We ran vdW-DF-cx on tetragonal MoRu4Al3 (P4/mmm) and found that its density of states within about 0.2 eV of the Fermi energy is 0.412 states/eV per atom.
In the lab, Tl2WO4 (phase not stated) shows a refractive index of 2.08 (at 589 nm). We ran HSE06+BSE on Tl2WO4 (I-42m) and found that its lowest direct exciton binding energy is 1.054 eV, its E_X (lowest bright state) is 3.447 eV and its RI at 589 nm (incl. excitons) is 2.045.